amorphous SiO2 with 4.1 OH per nm², band of the Si-O stretch of O bonded to Hf and Si (mixed with the symmetric Hf-O stretch of O bonded to Hf and Si; the highest in wavenumber of 3 such; one mode per cell) at the reacting site after the step O-H* + (O)2HfCl2* → (O)3HfCl* + HCl (earlier: HfCl4 binds at O-H and loses Cl as HCl, then the grafted group loses Cl as HCl to another O-H), 1.5 nm² cell by r2SCAN+rVV10 (remark: not checked against measurements; one small patch, and a learned potential made the glass; the product may have lower forms) -> infrared intensity (per cell, field normal to the surface) 380 km/mol
β-Si3N4(0001) with surface densities of 6.0 nm⁻² for NH2 and 6.0 nm⁻² for NH, band of the rock of CH3 bonded to C (the higher in wavenumber of 2 such; 2 modes per cell) at the reacting site after the step Ru(dmbd)(CO)3 → Ru(dmbd)(CO)2* + CO (dmbd = 2,3-dimethylbutadiene), slab model with a cell area of 1.5 nm² by r2SCAN+rVV10 (remark: not checked against measurements; the product may have lower forms) -> infrared intensity (per cell, field normal to the surface) 4.2 km/mol